{"compound": "(0001)-oriented wurtzite AlN between shorted (110)-oriented tungsten electrodes", "system": "6 cation planes thick, bcc W strained to fit the film, abrupt single-domain model, at the interface that the polarization points toward", "method": "r2SCAN+rVV10", "remark": "not checked against measurements", "distance from the film's outermost cations to the electrode's first plane [Å]": 2.59, "buckling of the electrode's first plane [Å]": 0.11, "Bader charge of the nearer half of the electrode [e/nm²]": -4.62, "mean Bader charge of the film's outermost N [e]": -2.39, "greatest height of the film's N beyond its outermost cations [Å]": -0.60}
{"compound": "shorted thin-film capacitor of wurtzite-structured Al0.67Sc0.33N(0001) with Ti-terminated TiN(111) as top and bottom electrodes", "system": "8 cation planes thick, ordered alloy with zigzag chains of the rarer cation, rock-salt TiN strained to fit the film, abrupt single-domain model, with 2/3 N added for each outermost cation at its top interface, polarized toward the top interface, at the interface that the polarization points toward", "method": "r2SCAN+rVV10", "remark": "not checked against measurements; the electrode is strained by up to 5.6%", "distance from the film's outermost cations to the electrode's first plane [Å]": 2.96, "buckling of the electrode's first plane [Å]": 0.17, "Bader charge of the nearer half of the electrode [e/nm²]": 7.73, "mean Bader charge of the film's outermost N [e]": -2.04, "greatest height of the film's N beyond its outermost cations [Å]": 1.78}
{"compound": "(0001)-oriented wurtzite GaN between shorted (111)-oriented iridium electrodes", "system": "8 cation planes thick, fcc Ir strained to fit the film, abrupt single-domain model, at the interface that the polarization points away from", "method": "r2SCAN+rVV10", "remark": "not checked against measurements", "distance from the film's outermost cations to the electrode's first plane [Å]": 2.70, "buckling of the electrode's first plane [Å]": 0.15, "Bader charge of the nearer half of the electrode [e/nm²]": 2.28, "mean Bader charge of the film's outermost N [e]": -1.40, "greatest height of the film's N beyond its outermost cations [Å]": 0.63}
{"compound": "MFM capacitor of tetragonal (P4mm) BaTiO3 (001) with its Ru-terminated RuAl(001) top and bottom electrodes shorted", "system": "17 cation planes thick, ending in BaO, CsCl-type RuAl strained to fit the film, abrupt single-domain model, at the interface that the polarization points away from", "method": "r2SCAN+rVV10", "remark": "not checked against measurements; the electrode is strained by up to 5.9%", "distance from the film's outermost cations to the electrode's first plane [Å]": 2.54, "buckling of the electrode's first plane [Å]": 0.36, "Bader charge of the nearer half of the electrode [e/nm²]": 0.71, "mean Bader charge of the film's outermost O [e]": -1.24, "greatest height of the film's O beyond its outermost cations [Å]": 0.31}